Calculated properties

KInAs4 [Fdd2, No. 43] was studied in DFT-HSE06, where its theoretical least direct gap equals 1.27 eV.
Experimentally, V2O5 (Pmmn) has a formation enthalpy of -373 kcal/mol (298 K). Within r²SCAN+rVV10, zeta-V2O5 is found to have a formation energy of -2.48 eV/atom.
Within spin-polarised G₀W₀@r²SCAN (with r²SCAN+U's spin-orbit coupling added), Cs4CoTiO6 [Amm2, No. 38] (start: r²SCAN) is found to have a band gap by G0W0 from r2SCAN with spin-orbit coupling of 3.13 eV, a splitting of the conduction edge between the spins by G0W0 from r2SCAN with spin-orbit coupling of 0.00 eV and a margin from the conduction edge up to the lowest empty d level by G0W0 from r2SCAN with spin-orbit coupling of 0.00 eV.
Within DFT-r2SCAN, PbTi2SnO6 [R3m, No. 160] is found to have a volume of 12.6 Å³/atom.